Calculated properties

Compound, Space group, Method, Largest spin moment on one atom [μB]
cubic InNi6Lu12, Im-3, PBE, 0.000